First-principles data

In₃La₃Rh₂ in C2/m was studied in r2SCAN meta-GGA, where its shortest interatomic contact equals 2.653 Å.
Au₅In₄Ni in C2/m was studied in r2SCAN meta-GGA, where its shortest interatomic contact equals 2.637 Å.
Nb₂Ta₃W₅ in P2/m was studied in r2SCAN meta-GGA, where its shortest interatomic contact equals 2.779 Å.
Within r2SCAN meta-GGA, As₃GaIn₃N in Cm is found to have a shortest interatomic contact of 1.984 Å.
Within r2SCAN meta-GGA, Se₅SiY₅ in C2/m is found to have a shortest interatomic contact of 2.819 Å.
CdMgO₆Zn₄ in C2/m was studied in r2SCAN meta-GGA, where its shortest interatomic contact equals 2.039 Å.
GeMnNi₄ in C2/m was studied in r2SCAN meta-GGA, where its shortest interatomic contact equals 2.493 Å.
Within r2SCAN meta-GGA, IrLi₂Na₂O₄ in C2/m is found to have a shortest interatomic contact of 1.904 Å.
Within r2SCAN meta-GGA, Ir₃Ni₇ in C2/m is found to have a shortest interatomic contact of 2.503 Å.
Ca2ZnGa6 in C2/m was studied in r2SCAN meta-GGA, where its shortest interatomic contact equals 2.612 Å.
Within HSE06 hybrid DFT, Bi₂Cl₂MgMnS₄ in C2/m (remark: not the ground state) is found to have a shortest interatomic contact of 2.534 Å.
Within r2SCAN meta-GGA, Cd₅S₃Se₂ in Cm is found to have a shortest interatomic contact of 2.545 Å.
NbSi₄Ti in C2/m was studied in r2SCAN meta-GGA, where its shortest interatomic contact equals 2.351 Å.
Within DFT (PBEsol), Ag₆Au₂Mn in C2/m is found to have a shortest interatomic contact of 2.779 Å.
N₂S₂Sr₅ in C2/m was studied in DFT (PBEsol), where its shortest interatomic contact equals 2.479 Å.
AlGaTe₃ in Cc was studied in HSE06 hybrid DFT, where its shortest interatomic contact equals 2.551 Å.
Within r2SCAN meta-GGA, CdPb₅Se₆ in C2/m is found to have a shortest interatomic contact of 2.884 Å.
Within HSE06 hybrid DFT, LaO₆ScY₂ in Cm is found to have a shortest interatomic contact of 1.975 Å.
BCaIr in C2/m was studied in r2SCAN meta-GGA, where its shortest interatomic contact equals 2.008 Å.
Within HSE06 hybrid DFT, InNaO₆Si₂ in C2/c is found to have a shortest interatomic contact of 1.589 Å.
CdSSeZn in Pm was studied in r2SCAN meta-GGA, where its shortest interatomic contact equals 2.339 Å.
Within DFT (PBEsol), Ga₂Mn₃Zn₂ in C2/m is found to have a shortest interatomic contact of 2.522 Å.
NiCu in C2/m was studied in DFT (PBEsol), where its shortest interatomic contact equals 2.434 Å.
Within r2SCAN meta-GGA, NbAs₂ (niobium diarsenide) in C2/m is found to have a shortest interatomic contact of 2.446 Å.
Within HSE06 hybrid DFT, K₂S₄SrZn₂ in C2/m is found to have a shortest interatomic contact of 2.282 Å.
Within DFT (PBEsol), Ni₅Pd₂Pt₂ in C2/m is found to have a shortest interatomic contact of 2.499 Å.
Fe₂MnNi₃ in C2/m was studied in r2SCAN meta-GGA, where its shortest interatomic contact equals 2.484 Å.
AlAs₃In₂ in C2 was studied in HSE06 hybrid DFT, where its shortest interatomic contact equals 2.473 Å.
Within r2SCAN meta-GGA, Al₃Ga₂O₈ in C2/m is found to have a shortest interatomic contact of 1.842 Å.
Within HSE06 hybrid DFT, Li5CuO4 in C2/m is found to have a shortest interatomic contact of 1.840 Å.
AlGa₃InSb₅ in Cm was studied in HSE06 hybrid DFT, where its shortest interatomic contact equals 2.658 Å.
CdHg₂Se₃ in Cc was studied in r2SCAN meta-GGA, where its shortest interatomic contact equals 2.655 Å.